Computed values

formula, space group, system, functional, remark, result
vitreous ZrSiO4, -, "reaction Si-O + H2 → Si-H + H-O of one molecule with one Si-O bond, one low-TS site: 1.61 Å Si–O bond, target Si with 4 O nearest neighbours, departing O with 1 Si and 1 Zr nearest neighbours at an angle of 126° to the bond, pre-reaction complex", r²SCAN+rVV10, a learned potential made the glass, Bader charge on Si at the site of attack 3.23 e; Bader charge on the leaving O atom -1.47 e; QTAIM charge of the molecule's attacking H atom -0.01 e; atoms-in-molecules (AIM) net charge of the transferred hydrogen 0.01 e
"indium zinc oxide (amorphous, 1 In per 1 Zn)", -, "In atom (bonded to 6 O; to 5 O without the defect; 2.75 Å from the defect) at interstitial H (charge -1; as a hydroxyl; nearest metals Zn at 2.5 Å, In at 2.6 Å, In at 2.8 Å, Zn at 2.8 Å and In at 3.5 Å)", r2SCAN, "not checked against measurements; a learned potential made the glass; it may ionize in a larger cell; metals trap two of the electrons, and in HSE06 such forms are almost never as stable as charge +1; includes a lasting rearrangement of the glass; without the cell's charged background, about 0.2 eV higher per unit of positive charge; with the core hole its sign may differ", "ΔE_B(In 1s, initial state) with respect to the pristine-film In average 0.05 eV; initial-state chemical shift of the In 1s XPS binding energy from the same atom's defect-free value -0.19 eV"
vitreous Ta3N5, -, "one He atom, site of lowest insertion energy in one supercell, nearest atom of the unperturbed glass 2.82 Å from its center, tightest contact He–N 2.84 Å", r²SCAN+rVV10, not checked against measurements; a learned potential made the glass, "binding energy of the dissolved species in the host (free gas as zero, negative if bound) -0.01 eV; ZPE correction to the solution energy 0.03 eV"
"surface AlH(CH3)2 splitting into AlH(CH3) and CH3, all adsorbed, on Al/Sc-terminated Al3Sc(111) precovered with 8.6 CH3 per nm²", -, simulation cell of 1.16 nm² in the surface plane, r²SCAN+rVV10//rev-vdW-DF2, "the same calculation in rev-vdW-DF2 missed its lab check on clean surfaces' barriers; the layer rearranges into a higher form than its reference, and a lower one may exist", reverse barrier referenced to the products adsorbed separately 0.36 eV
amorphous In2O3, -, "reaction In-O + CH3OH → In-OCH3 + H-O of one molecule with one In-O bond, at one 2.19 Å bond picked as typical, with the attacked In bonded to 6 O, and the leaving O to 4 In at angles of 97°, 98° and 99° to the bond", r²SCAN+rVV10, a learned potential made the glass; the molecule splits at another bond first; the attacked bond doesn't fully break, calculated Γ-point band gap of the product supercell 0.92 eV
near-interface W_Zn plus H in an a-Al2O3/a-InGaZn4O7 stack, -, at a depth of 2.7 Å in amorphous InGaZn4O7 from interface 1, HSE06, one site in one model; includes a wider rearrangement of the stack; an unsure charge correction; not checked against measurements, "binding energy (positive if bound) relative to interstitial H 6.9 Å into the amorphous InGaZn4O7, Fermi level at the VBM of amorphous InGaZn4O7 -0.32 eV; binding energy (positive if bound) relative to interstitial H 6.9 Å into the amorphous InGaZn4O7, Fermi level at mid-gap of amorphous InGaZn4O7 -0.32 eV; E_B, positive when bound, relative to interstitial H 6.9 Å deep in amorphous InGaZn4O7, E_F = E_CBM of amorphous InGaZn4O7 -0.32 eV"
inward diffusion of O at the Sc-terminated ScSi(010) surface, -, "axes c < a < b, 1.7 O atoms/nm², from its most stable site on the surface to that up to 2.15 Å deep", RPBE + harmonic transition-state theory on rescaled rev-vdW-DF2 geometries and vibrations, "not checked against measurements; run without spin, though it may be magnetic", decimal logarithm of the rate constant k in reciprocal seconds at 200 °C -13.3; decimal logarithm of the rate constant k in reciprocal seconds at 300 °C -8.8; decimal logarithm of the rate constant k in reciprocal seconds at 400 °C -5.6
amorphous In-Ga-Zn-O (In:Ga:Zn = 2:3:1), -, "O atom (bonded to 3 Ga; 3.72 Å from the defect) at an O vacancy holding two H (charge +2; as one H on metal and a hydroxyl; the missing O was bonded to 1 In and 2 Ga; nearest metals Ga at 1.8 Å, In at 2.2 Å, Ga at 2.5 Å, Ga at 3.4 Å and Ga at 3.8 Å)", LAK on r²SCAN geometries, such values missed their lab check; a learned potential made the glass, ¹⁷O quadrupolar coupling constant C_Q 5.89 MHz
intermetallic Ru2Al3, "I4/mmm, no. 139", "B_i diffusion, fastest diffusion direction, in the (001) plane, p(B2H6) = p(H2) = 1 bar, assuming a dilute solution and no compound formation", PBEsol + harmonic transition-state theory on rescaled r²SCAN geometries and vibrations, not checked against measurements, log₁₀ of the permeability Φ (atoms m⁻¹ s⁻¹) at 100 °C -7.6
gaseous Ge(OMe)2, -, name: dimethoxogermanium, binary-encounter-Bethe (BEB) theory on G0W0 levels//ωB97X-D3(BJ), not checked against measurements, ionization rate constant K_iz for Maxwellian electrons at T_e = 2 eV 3e-16 m³/s; ionization rate constant K_iz for Maxwellian electrons at T_e = 3 eV 2.5e-15 m³/s; ionization rate constant K_iz for Maxwellian electrons at T_e = 5 eV 1.7e-14 m³/s; ionization rate constant K_iz for Maxwellian electrons at T_e = 10 eV 8.8e-14 m³/s
periclase (MgO), -, "Pt at the Mg position (Pt_Mg), spin state with total moment 0 μB for defect charge +2 and 1 μB for defect charge +1", r2SCAN, "the carrier changes its orbital on the way; from an extrapolated curve; such barriers missed their lab check, and real ones can be far lower", classical barrier for electron capture at charge state +2 (configuration-coordinate diagram) 0.73 eV
excess oxygen atom in a-Pd80Si20, -, "in one cell, at the most stable site, with nearby atoms Si 1.66, Pd 2.29, Pd 2.38, Pd 2.39 Å away", r2SCAN, a learned potential made the glass, Bader charge on O -1.30 e; estimated oxygen partial volume v_O 6.4 Å³; Δr_max over all host atoms (found for Pd) 0.72 Å
vapor-phase conversion of RuCl2(CO)2 and N2O to RuOCl2(CO)2 and N2 via oxygen transfer, -, -, CCSD(T)//ωB97X-D3(BJ), "the same calculation in ωB97M-V missed its lab check on activation energies; a far lower saddle may exist; its basis overbinds saddles with such heavy atoms, so the barrier is probably too low", activation enthalpy ΔH‡ at 298 K for the singlet pathway from isolated reactants 58.9 kJ mol⁻¹
wurtzite AlN, "P63mc, no. 186", "Zn–C defect pair (Zn_Al–C_N), ground-state structure at each charge state q", r2SCAN, the spin is unsure; not checked against measurements, "E(0/-) - E_VBM 1.08 eV; pressure coefficient of the (0/-1) charge transition level with respect to the valence band edge 5 meV/GPa; d(E_C − E_T)/dp, 0/-1 level 37 meV/GPa"
4H-SiC, "P63mc, no. 186", "interstitial Ru atom (Ru_i), 4H polytype, charge +1, spin 1/2, about Cs symmetry, nucleus: Ru with 6 Si at 2.14 to 2.63 Å and 6 C at 2.19 to 2.35 Å, part of the defect and with the most spin", PBEsol on HSE06 geometries, -, Voronoi spin population of the atom 0.391 electrons
amorphous In-Ga-Zn-O (In:Ga:Zn = 1:2:1), -, "O atom (bonded to 1 In, 2 Ga and 1 Zn; 2.91 Å from the defect) at an O vacancy (charge +2; the missing O was bonded to 1 In and 2 Ga; nearest metals In at 2.4 Å, Ga at 2.4 Å, Zn at 2.7 Å, Zn at 2.8 Å and Zn at 3.0 Å)", r2SCAN, such values missed their lab check; a learned potential made the glass, ¹⁷O quadrupolar coupling constant C_Q -1.42 MHz; asymmetry parameter of the nuclear quadrupole interaction 0.89
SiH2I2 adsorbed on Si-terminated PtSi(011) (axes b < a < c) precovered with 10.1 F per nm², -, 1.58 nm² cell, rev-vdW-DF2, the surface itself rearranges; the layer rearranges into a lower form than its reference; an adsorbed state may be short-lived; it may split as it lands; the layer has a lower arrangement that the search missed; may include a further rebuilding of the surface, net adsorbate charge (Bader partitioning of the electron density) 0.08 e; work function shift upon adsorption -0.03 eV; highest adsorbate normal-mode frequency (harmonic approximation) 2191 cm⁻¹
ferroelectric Pca2_1 Hf0.5Zr0.5O2(001) film sandwiched between Ti-terminated TiN(111) electrodes under short-circuit conditions, -, "8 cation planes thick, ordered alloy, rock-salt TiN strained to fit the film, abrupt single-domain model, polarization counted from cubic fluorite, with La in place of all the outermost cations and 1/2 O removed for each outermost cation at its top interface, at the bottom electrode", r²SCAN+rVV10, this method missed its lab check; sensitive to spin; includes any change in the interface's bonding, Φ_n(P away from electrode) − Φ_n(P toward electrode) 0.55 eV; effective screening length λ_eff 0.054 Å
m-ZrO2, -, "vacancy–Nb defect pair (V_O–Nb_Zr), charge +2, spin 1/2, on the O site with 3 Zr at a mean 2.09 Å, about C1 symmetry, nucleus: Nb with 6 O at 1.93 to 2.24 Å, part of the defect and with the most spin", r²SCAN on HSE06 geometries, "transition-metal guests' couplings missed their lab check; much of the isotropic part may be the PAW potential's error; the PAW potential put a test molecule's isotropic part far off; the orbital term is left out, and may be large; in a test radical the isotropic part was over 25% off the all-electron value", ⁹³Nb isotropic hyperfine coupling constant 110 MHz
interstitial Ge in a-C:H (36 at.% H), -, "charge 0 e, most stable site in each amorphous cell, cell-averaged", HSE06 on r²SCAN geometries, not checked against measurements; the glass is a bond-switching model; the glass settled further in some cells, solution energy with a gas-phase Ge atom as reference -1.64 eV
"silanol-terminated SiO2(101) in the α-cristobalite structure, α_OH = 4.9 OH/nm² (single silanols only)", -, "reaction O-InCl2* + Sb(SiMe3)3 → O-InCl(Sb(SiMe3)2)* + SiMe3Cl (ligand swap with a co-reactant; following O-H* + InCl3 → O-InCl2* + HCl; the grafted In is bonded to one O and one OH of the surface), 1.63 nm² slab cell", r²SCAN+rVV10, -, "ZPE contribution to the surface reaction barrier E_a, referenced to the adsorbed reactant -0.02 eV; ΔZPE of the transition state relative to the separated reactants -0.02 eV; change in the pre-reaction adsorption energy on including ZPE 0.00 eV; zero-point energy correction to the reaction energy from the separated reactants to the separated products 0.01 eV"
reaction Rh(EtCp)(chd)* + O* → Rh(cyclo[CH2CHCHCHCHCH])(EtCp)* + OH* on Rh(211) precovered with 7.9 O per nm², -, "1.78 nm² cell, chd: 1,3-cyclohexadiene", optB88-vdW//rev-vdW-DF2, "the same calculation in rev-vdW-DF2 missed its lab check on clean surfaces' barriers; the layer rearranges into a higher form than its reference, and a lower one may exist; an adsorbate's ring lies on the surface, and has nearly left its metal; the surface itself rearranges; the barrier may be too low, as DFT didn't follow the whole path", energy barrier measured from the isolated adsorbed reactants 0.52 eV
metal-ferroelectric-metal stack of (111)-oriented Pca2_1 Hf0.5Zr0.5O2 and Ir(111) electrodes at zero bias, -, "6 cation planes thick, ordered alloy, fcc Ir strained to fit the film, abrupt single-domain model, polarization counted from cubic fluorite, with 1/2 F added for each outermost cation at its top interface, polarized toward the top interface", LDA on r²SCAN+rVV10 geometries, not checked against measurements; includes any change in the interface's reconstruction, "energy change from the stoichiometric interface (relative to F2 at 0 K, uncorrected) -3.40 eV per F added"
iridium oxide IrO2, "P42/mnm, no. 136", "interstitial Cl atom (Cl_i), lowest-energy site, Cl kicks out O and occupies its site, Cl coordinated by 3 Ir and 2 O, host O displaced off-lattice", r2SCAN, -, "Cl LVM energy (lowest of 3 modes, fixed host) 10 meV; second-lowest of the three local vibrational mode energies of Cl (host atoms fixed) 56 meV; highest Cl vibrational frequency ħω in the rigid-lattice approximation 69 meV"
CO* on Al/Ni-terminated NiAl(110) precovered with 4.3 Al(CH3)/nm², -, simulation cell of 0.94 nm² in the surface plane, RPBE//rev-vdW-DF2, the same calculation in rev-vdW-DF2 missed its lab check on clean surfaces, adsorption energy (negative values indicate binding) -0.89 eV; adsorption energy penalty vs. the clean surface (positive = weaker binding) 0.03 eV
"indium gallium oxide (amorphous, 2 In per 1 Ga)", -, "Ga atom (bonded to 4 O; 2.59 Å from the defect) at interstitial H (charge +1; as a hydroxyl; nearest metals Ga at 2.3 Å, In at 2.4 Å, Ga at 2.6 Å, In at 3.0 Å and In at 3.4 Å)", r2SCAN, such values missed their lab check; a learned potential made the glass, ⁷¹Ga quadrupolar coupling constant C_Q 10.1 MHz; asymmetry parameter of the nuclear quadrupole interaction 0.33
the gas-phase reaction Zn(C2H5)2 → Zn(C2H5) + C2H5, -, -, PBE0-D3(BJ), not checked against measurements, "heat of reaction, ΔH, at 298 K 260.3 kJ mol⁻¹; ΔS_reaction (T = 298 K, P = 1 bar) 179 J/(mol K)"
HF-mediated Ge–Si bond scission in the SiGe model cluster Ge(SiH3)(OH)F-SiH3 in water, -, "3 additional explicit H₂O, etchant at 1 mol L⁻¹, associative reaction path", LC-ωPBE-D3(BJ)/SMD//B3LYP-D4, this method missed its lab check, "complexation free energy at 25 °C (reactant complex minus separated reactants) 21.7 kJ mol⁻¹; ΔG of the first intermediate (adduct) vs. separated reactants at 25 °C 28.6 kJ mol⁻¹; G(TS2) − G(separated reactants) for the Ge–Si bond-breaking step at 25 °C 171.7 kJ mol⁻¹; second-intermediate free energy referenced to the free reactants (bond broken, entering group bonded to the centre, 25 °C) 161.4 kJ mol⁻¹; free energy of the third transition state (2 hydrogen transfers) relative to the isolated reactants at 25 °C 165.1 kJ mol⁻¹; ΔG of the product complex vs. separated reactants (25 °C) -8.0 kJ mol⁻¹"
an extra He atom in amorphous W2N, -, "mean over cells, without zero-point energy", PBEsol on rescaled r²SCAN geometries, not checked against measurements; a cell of the glass isn't fully settled; a learned potential made the glass, "minimum solution energy per He atom, referenced to gaseous He 0.96 eV"
parallel AbC BccB stacking of a GaSe-prototype AlS layer on a PtS2 layer, -, "stacking order: bottom → top, anions: uppercase, in-plane lattices: strained to match", HSE06 on r²SCAN+rVV10 geometries, not checked against measurements, "VBM energy at 0.27 of the way from Γ to K, with the vacuum level above the slab set to zero -6.571 eV; layer 1 character of the valence-band maximum (bottom layer = 1) 44 %; layer 2 character of the valence-band maximum (bottom layer = 1) 56 %; conduction band minimum (CBM) relative to the top-side vacuum level, at 0.46 of the way from Γ to M -4.297 eV; layer-resolved CBM weight (layer 1, numbered bottom to top) 98 %; layer-resolved CBM weight (layer 2, numbered bottom to top) 2 %"
amorphous In-Ga-Zn-O (In:Ga:Zn = 5:1:3), -, "Zn atom (bonded to 4 O; 1.76 Å from the defect) at an O vacancy (charge +2; the missing O was bonded to 2 In and 2 Zn; nearest metals Zn at 1.8 Å, Zn at 2.0 Å, In at 2.4 Å, In at 2.4 Å and Ga at 3.1 Å)", r2SCAN, such values missed their lab check; a learned potential made the glass; includes a lasting rearrangement of the glass, ⁶⁷Zn NQCC (C_Q) -22.8 MHz; asymmetry parameter of the nuclear quadrupole interaction 0.83
"hydroxylated α-Al2O3(0001), with 15.3 bridging OH per nm²", -, "Si atom (in Cl4Si2; bonded to Cl and Si, and to 2 O of the surface) of the adsorbed product of the step O-H* + O-Si(SiCl3)Cl2* → (O)2Si(SiCl3)Cl* + HCl (earlier: Si2Cl6 binds at O-H and loses Cl as HCl; SiCl3 = trichlorosilyl), coverage 0.73 per nm²", PBEsol ΔSCF on r²SCAN+rVV10 geometries, "its lab check passed, but had no case like this; the product may have lower forms", BE(Si 2p3/2) relative to E_vac of the surface prior to adsorption (single-line experimental calibration) 106.01 eV